Calculated properties

r²SCAN run on Ca3YSc8O16 (space group No. 6), (001) surface plane finished: surface energy = 1.22 J/m²
PBEsol run on Nb4Al4Si2C9 (space group No. 164) finished: shear modulus = 153 GPa, Young's modulus = 377 GPa
r²SCAN run on Y17MnGa5HfO36 (space group No. 8), (001) surface plane finished: surface energy = 1.43 J/m²
r2SCAN+rVV10 run on CuScS2 (space group No. 156) finished: energy of formation = -1.50 eV per atom
r²SCAN run on PaSiSe (space group P4/nmm) (remark: the magnetic order is undecided) finished: largest atomic moment = 0.18 μB, magnetisation = 0.00 T, size of the spin polarisation at Fermi level = 0.00 %, lead of parallel spins over the best other order = -2 meV per magnetic atom
HSE06+D3 run on YBiO4 (space group C2/c) finished: net moment = 0.00 μB per atom
r²SCAN run on Cr4Nb9S16 (space group No. 5), (010) surface plane finished: surface energy = 1.06 J/m²
r²SCAN run on RbRu2O6 (space group No. 227) finished: volume = 14.2 Å³ per atom
r²SCAN run on MgBeSe2 (space group No. 33) finished: volume = 21.4 Å³ per atom
r²SCAN run on CaMg4O5 (space group No. 87) finished: bulk modulus = 151 GPa
r2SCAN+rVV10 run on Y2Ge3Cl (space group No. 63) finished: volume = 21.1 Å³ per atom
r²SCAN run on Zn9In(CN2)10 (space group P1), (1-10) surface (remark: may be polar) finished: surface energy = 0.41 J/m²